amorphous SiO₂ after drying, with 1.4 free OH/nm² and exposed, strained Si centers, Cl atom (bonded to Mo; Cl-Mo 2.24 Å) of intact adsorbed MoOCl4, areal coverage of 0.69 per square nanometer by r2SCAN ΔSCF on r2SCAN+rVV10 geometries (remark: not checked against measurements; one small patch, and a learned potential made the glass; the surface is metastable, as it has a lower form; at best metastable, as a reacted form is lower) → initial-state part of BE(Cl 2p3/2) − BE(2p3/2 of Mo-bonded Cl in MoOCl₄ gas) 1.08 eV
monoclinic HfO₂, silicon atom occupying a hafnium lattice site neighboring a tin atom occupying a hafnium lattice site (Si(Hf)–Sn(Hf)), charge state -2 by r2SCAN meta-GGA → net Bader charge of one oxygen atom located 1.3 Å from the centre of the defect -1.49 e, net Bader charge of one oxygen atom located 1.4 Å from the centre of the defect -1.50 e, net Bader charge of one oxygen atom located 2.4 Å from the centre of the defect -1.50 e, net Bader charge of one oxygen atom located 2.7 Å from the centre of the defect -1.30 e, net Bader charge of one oxygen atom located 2.8 Å from the centre of the defect -1.33 e, Bader charge of one O atom 3.0 Å from the defect center (lower value of the 2 types at that distance) -1.52 e
a-InGaZnO₄ (cooling rate 270 K/ps), O atom (neighbours Ga at 1.82 Å (which has 3 O), Zn at 1.95 Å (4 O), In at 2.18 Å (6 O); 2.9 Å from the defect) at interstitial H (charge -1; as H on metal; nearest metals Ga at 1.6 Å, Ga at 2.3 Å, In at 2.5 Å, Ga at 3.0 Å and Ga at 3.2 Å) by r2SCAN meta-GGA (remark: not checked against measurements; a learned potential made the glass; usually not the lowest form at this charge; without the cell's charged background, about 0.2 eV higher per unit of positive charge; with the core hole its sign may differ) → initial-state oxygen 1s core-electron binding energy minus its mean value in the film without defects -0.27 eV, initial-state oxygen 1s core-electron binding energy minus that of the same atom without the defect -0.56 eV
the reaction CH2CH* → CH2C* + H* on Ru(0001) by rev-vdW-DF2 → stretched C-H bond length in the TS geometry (bond breaking) 1.52 Å, ν_imag of the transition state (magnitude, slab frozen) 733 cm^-1, q_ads(TS), net Bader charge -0.49 e, ZPE correction to E_a,fwd -0.09 eV
otherwise H-terminated Si(110), reaction SiH3* + H* → SiH2* + H2(g) (elimination from an adsorbed fragment; the group's H leaves with the other site's H) at two bonded surface atoms (Si-SiH3 and Si-H), 1.25 nm² simulation cell by HSE06-D3(BJ)//r2SCAN+rVV10 with a ωB97M-V cluster correction (remark: not checked against measurements; the path's product lies well above the lowest) → energy change of reaction, final state = separated products 2.81 eV, reaction energy to the adsorbed products, before desorption 2.74 eV, desorption energy of the volatile product 0.06 eV